Crystal; Symmetry; Case; Method; Remark; Result
NbPt2; I4/mmm; (110) surface, 7.2 Å film; DFT-PBEsol; -; work function 4.9 eV
YNi3AlB; P6/mmm; neutral Al-on-Y antisite (next to 6 B, 12 Ni and 2 Y), 36-atom cell, from the pure elements; DFT-PBEsol; -; formation energy 1.4 eV
ScAlO3 perovskite; Pnma; Ag substituting for Al, 1 in 8; HLE17; -; "theoretical widest gap near the Fermi level 2.918 eV; theoretical gap between filled and empty levels 0.923 eV"
Sc4Ir3; R-3m; (0001) surface, 14.6 Å film; r²SCAN+SOC; -; density of states within about 0.2 eV of the Fermi level 0.562 states/eV per atom
RhZn2Ga; P63/mmc, No. 194; -; DFT-PBEsol; -; bulk modulus 133 GPa
ordered Sn0.125Ge0.25Si0.625; P3m1, No. 156; P-for-Si substitution (site 4 of 10), 1 in 30; DFT-r2SCAN; -; "lattice constant a 3.967 Å; lattice constant c 26.23 Å; mean distance from the doped site to its 4 nearest neighbours 2.382 Å; change in volume per atom -0.289 %"
ZrSnS3Se; P3m1, No. 156; Sb-for-Sn substitution (site 1 of 2), 1 in 6; rev-vdW-DF2; doubtful; "net spin moment of the cell 0.103 μB; largest spin moment on one atom 0.016 μB"
ordered VPtS0.5Se3.5; Pm, No. 6; I-for-Se substitution (site 2 of 7), 1 in 14; DFT (LDA); -; "density of states within about 0.4 eV of the Fermi level 0.506 states/eV per atom; spin polarisation near the Fermi level 36.18 %; net spin moment of the cell 4.374 μB; largest spin moment on one atom 1.195 μB"